Simulation summary

1. clean amorphous Al2O3 surface, surface Al atom (bonded to 4 O, and to N of the adsorbate; 1.2 Å below the adsorbate-free surface's top heavy atom) beside intact adsorbed pyridine, adsorbate coverage of 0.90 per nm²: HSE06 ΔSCF on r²SCAN+rVV10 geometries (remark: one small patch, and a learned potential made the glass; its calibration, in a metal, may not carry over; a bond of the surface opens) core-level Al 2p3/2 binding energy (from the vacuum level of the adsorbate-free surface, calibrated to one measured line) 80.34 eV
2. clean (111) surface of aluminum, surface Al atom (bonded to 9 Al, and to O of the adsorbate; 0.2 Å above the adsorbate-free surface's top heavy atom) beside the adsorbed product of the step AlMe2(OiPr) → AlMe(OiPr)* + Me*, adsorbate coverage of 0.91 per nm²: PBEsol ΔSCF on r²SCAN+rVV10 geometries (remark: its lab check passed, but had no case like this; the product may have lower forms) core-level Al 2p3/2 binding energy (from the Fermi level, calibrated to one measured line) 73.15 eV, core-level Al 2p3/2 binding-energy shift (relative to the substrate's own line) 0.51 eV
3. AlN(10-10) with coadsorbed NH2 and H, one on each first-layer Al and N atom, respectively, Al atom (bonded to 3 Cl, and to 2 N of the surface) of intact adsorbed AlCl3, adsorbate coverage of 1.08 per nm²: HSE06 ΔSCF on r²SCAN+rVV10 geometries (remark: its lab check passed, but had no case like this; its calibration, in a metal, may not carry over) core-level Al 2p3/2 binding energy (from the vacuum level of the adsorbate-free surface, calibrated to one measured line) 78.38 eV